Simulation summary

Within harmonic transition-state theory on rev-vdW-DF2, the elementary step BH₃* → BH₂* + H* on (CH₃)₃CN-covered Mo(110) with 2.9 preadsorbed (CH₃)₃CN per nm² (periodic surface cell of 1.75 square nanometres) (remark: this method missed its lab check on clean surfaces' barriers; the barrier may be too high, as the path starts above the reactants' lowest state; any barrier to entering the layer is left out) is found to have a log10 of the reaction probability per collision from the gas (300 °C, if the layer doesn't block it) of 0.0.